First-principles data

formula; space group; system; functional; remark; result
monoclinic Ag4Sr3BaSe6; Cm; -; PBEsol; -; V/N 25.4 Å^3/atom
monoclinic tetrafluoroethylene (C2F4); P21/c; at p = 4 GPa; PBEsol+D3(BJ); -; V/N 10.2 Å^3/atom
hexagonal Ca3SeC3; P-6m2; -; HSE06; -; lowest zone-center optical phonon frequency (negative if imaginary) 88.92 cm⁻¹
tetragonal niobium phosphide (NbP); I41md; -; vdW-DF3-opt1; -; density of states N(E) averaged over approximately EF ± 0.4 eV 0.281 states/eV per atom
orthorhombic Ti2Mg2SrO7; Imm2; [100] axis strained by -3%, remaining dimensions unchanged; PBEsol; -; "lowest zone-center optical phonon frequency (negative if imaginary) 101.5 cm⁻¹; average ε∞ 5.029; static refractive index n(0) averaged over directions 2.243"
orthorhombic CdPb3SSe3; Imm2; +0.5% isotropic strain within the (001) plane; GLLB-SC; -; computed minimum vertical band gap 1.884 eV
cubic GaCuIrTi; F-43m; -; MS0; -; "density of states N(E) averaged over approximately EF ± 0.2 eV 0.711 states/eV per atom; mean Fermi speed 3.364 10⁵ m/s"
trigonal TiCdSeO6; P312; -; LDA; -; formation enthalpy -1.73 eV/atom
Al2CO; I-42d; -; PBEsol; -; "directionally averaged hole effective mass (harmonic mean) 1.280 m₀; GH 78.23 GPa; Young's modulus E in the Hill approximation 201.7 GPa; structural energy difference relative to the P-4m2 form -0.05 meV/atom; polycrystalline Poisson's ratio ν (Hill average) 0.289"
orthorhombic NbTa5N6; Imm2; -; LDA; doubtful: it includes the strain energy of another functional's geometry; formation enthalpy -1.57 eV/atom
orthorhombic ZnCdSeTe; I212121; -; PBEsol; -; formation enthalpy -0.48 eV/atom
rhombohedral Al3WHf2; R-3m; -; AM05; -; V/N 17.1 Å^3/atom